Computed values

1. Tl2SrF8 (C2/m): r²SCAN mean Bader basin volume (Tl) 13.6 Å³, mean Bader basin volume (Sr) 16.3 Å³, mean Bader basin volume (F) 12.4 Å³
2. Ta3MoZn8 (P3m1): r²SCAN mean Bader basin volume (Ta) 16.6 Å³, mean Bader basin volume (Mo) 17.7 Å³, mean Bader basin volume (Zn) 13.0 Å³